Simulation summary

r²SCAN gives an orthorhombic PdCuZn₃(013) slab (Pnma) a surface formation energy of 1.28 J m⁻².
r²SCAN predicts that an orthorhombic Pd₂Se(211) slab (Pnma) has a surface formation energy of 0.55 J m⁻².
r²SCAN gives a triclinic Be₈Cd₈Sn₁₆SbP₃₁(011) slab (P1) a surface formation energy of 0.77 J m⁻².
r²SCAN+U gives a tetragonal CrGeSbO₆(101) slab (P4₂nm) (remark: may be polar) a surface formation energy of 1.75 J m⁻².